Computed values

Formula; System; Theory; Remark; Result
B-doped wurtzite AlN with B on 25% of cation sites, confined to alternate (0001) planes; Al36B12N48 supercell, zero stress, monodomain; DFT (LDA); not checked against measurements; "piezoelectric constant e33 1.65 C/m²; piezoelectric constant e31 -0.46 C/m²; piezoelectric constant e15 -0.33 C/m²; piezoelectric constant e31,f of a clamped film -0.95 C/m²"
AlN (wurtzite), Mg content 8.33% and Ti content 8.33% of cation sites; (0001) film, 0% biaxial strain, one Al40Mg4Ti4N48 SQS, single-domain; DFT-PBEsol; not checked against measurements; "piezoelectric constant e33 1.93 C/m²; piezoelectric constant e31 -0.64 C/m²; piezoelectric constant e15 -0.29 C/m²; piezoelectric constant e31,f of a clamped film -1.42 C/m²"
wurtzite Al0.75Sc0.25N with Be on 4.17% of the cation sites and O on 4.17% of the anion sites; stress-free, one quasi-random Al34Sc12Be2N46O2 cell, single domain; DFT (LDA); not checked against measurements; "piezoelectric constant e33 2.58 C/m²; piezoelectric constant e31 -0.73 C/m²; piezoelectric constant e15 -0.27 C/m²; piezoelectric constant e31,f of a clamped film -2.27 C/m²"
wurtzite Al0.83Sc0.17N with La on 8.33% of the cation sites; stress-free, one quasi-random Al36Sc8La4N48 cell, single domain; r2SCAN+rVV10; not checked against measurements; "piezoelectric constant e33 2.05 C/m²; piezoelectric constant e31 -0.64 C/m²; piezoelectric constant e15 -0.43 C/m²; piezoelectric constant e31,f of a clamped film -1.57 C/m²"
Pca2₁ ZrO2 with 6.25% Al on cation sites, compensated by vacancies on 1.56% of O sites; single-domain (111) epitaxial film at +2% in-plane biaxial strain, single Zr30Al2O63 SQS, 1 ∥ long axis, 3 ∥ polarization defined relative to the fluorite phase; r2SCAN+rVV10; "not checked against measurements; the polar phase is strongly distorted; functionals disagree widely"; piezoelectric constant e33 -1.40 C/m²
polar orthorhombic (Pca21) ZrO2 with Ce on 12.5% of the cation sites; (001) film at 0% biaxial strain, one quasi-random Zr28Ce4O64 cell, single domain, axis 1 the long one and 3 along the polarization as counted from fluorite; DFT-r2SCAN; not checked against measurements; "piezoelectric constant e33 -1.58 C/m²; piezoelectric constant e31 -1.77 C/m²; piezoelectric constant e32 -1.78 C/m²; piezoelectric constant e15 -0.23 C/m²; piezoelectric constant e24 0.73 C/m²"
Pca2₁ ZrO2 with 6.25% Sc on cation sites, compensated by vacancies on 1.56% of O sites; single-domain (111) epitaxial film at -3% in-plane biaxial strain, single Zr30Sc2O63 SQS, 1 ∥ long axis, 3 ∥ polarization defined relative to the fluorite phase; DFT-PBEsol; not checked against measurements; "piezoelectric constant e33 -2.33 C/m²; piezoelectric constant e31 -0.53 C/m²; piezoelectric constant e32 -2.07 C/m²; piezoelectric constant e15 -0.05 C/m²; piezoelectric constant e24 0.85 C/m²"
Pca2₁ Hf0.5Zr0.5O2 with 3.12% Ba on cation sites, compensated by vacancies on 1.56% of O sites; single-domain (111) epitaxial film at +3% in-plane biaxial strain, single Zr16Hf15BaO63 SQS, 1 ∥ long axis, 3 ∥ polarization defined relative to the fluorite phase; DFT-PBEsol; "not checked against measurements; functionals disagree widely"; piezoelectric constant e33 -1.78 C/m²
Al0.75Sc0.25N (wurtzite), Ca content 8.33% and Ti content 8.33% of cation sites; zero stress, one Al28Sc12Ti4Ca4N48 special quasirandom structure (SQS), single-domain; DFT-PBEsol; not checked against measurements; "piezoelectric constant e33 2.58 C/m²; piezoelectric constant e31 -0.69 C/m²; piezoelectric constant e15 -0.26 C/m²; piezoelectric constant e31,f of a clamped film -2.52 C/m²"
indium-doped wurtzite GaN (8.33% of cation sites); zero stress, one Ga44In4N48 special quasirandom structure (SQS), single-domain; DFT-r2SCAN; not checked against measurements; "piezoelectric constant e33 0.78 C/m²; piezoelectric constant e31 -0.43 C/m²; piezoelectric constant e15 -0.30 C/m²; piezoelectric constant e31,f of a clamped film -0.62 C/m²"
lanthanum-doped wurtzite Al0.67Sc0.33N (8.33% of cation sites); zero stress, one Al28Sc16La4N48 special quasirandom structure (SQS), single-domain; DFT-HSE06; not checked against measurements; "piezoelectric constant e33 2.38 C/m²; piezoelectric constant e31 -0.62 C/m²; piezoelectric constant e15 -0.40 C/m²; piezoelectric constant e31,f of a clamped film -1.99 C/m²"
AlN (wurtzite), Mg content 8.33% and Si content 8.33% of cation sites; (0001) film, +1% biaxial strain, one Al40Mg4Si4N48 SQS, single-domain; DFT (LDA); not checked against measurements; "piezoelectric constant e33 1.85 C/m²; piezoelectric constant e31 -0.60 C/m²; piezoelectric constant e15 -0.30 C/m²; piezoelectric constant e31,f of a clamped film -1.24 C/m²"